DFT results

1. reaction Mo(PhEt)2* → Mo(PhEt)* + PhEt* on Mo(321) precovered with 7.8 H per nm², 1.67 nm² cell, PhEt: ethylbenzene: RPBE//rev-vdW-DF2 (remark: DFT didn't follow the whole path) ETS(covered) − ETS(clean), both relative to the gas phase 1.33 eV
2. the reaction H2* → 2 H* on Al/Ir-terminated IrAl(110) precovered with 3.9 Al per nm², 1.02 nm² cell: rev-vdW-DF2 (remark: this method missed its lab check on clean surfaces' barriers; the clean surface's value is doubtful; it binds differently on the clean surface) ETS(covered) − ETS(clean), both relative to the gas phase 1.03 eV
3. fluorinated m-HfO2(-111) slab with 18.3 F atoms per nm² of surface, N atom (bonded to 2 C and Hf, and to Hf of the surface) of intact adsorbed HfCp(NMe2)3, coverage 0.76 per nm²: HSE06 ΔSCF on r2SCAN+rVV10 geometries (remark: its lab check passed, but had no case like this; the surface is metastable, as it has a lower form; a bond of the surface opens) N 1s core ionization energy (relative to the vacuum level of the surface with no adsorbate, calibrated using one experimental peak) 405.95 eV
4. N on O's site near the interface of amorphous Al2O3 on amorphous InGa3Zn2O8, 5.2 Å into the amorphous Al2O3 from interface 1, at a site bonded to 4 Al: HSE06 hybrid DFT (remark: one site in one model; this method missed its lab check; includes rebonding) energy of the vertical -1 → 0 charge transition level measured from the valence band edge of amorphous InGa3Zn2O8 0.29 eV, lattice relaxation energy following the vertical -1 → 0 transition 1.95 eV, 1D configuration coordinate offset ΔQ, charge states 0/-1 11.7 amu^½ Å